According to r2SCAN + Kubo-Greenwood on PBEsol geometries, randomly distributed C interstitials in cubic Nb (space group Im-3m) (concentration of 6.0 per 100 host sites, no thermal vibrations, isotropic average) (remark: not checked against measurements) has a ρ_res of 29.6 μΩ-cm and a residual electrical resistivity normalized by defect concentration of 4.9 μΩ cm per % of sites.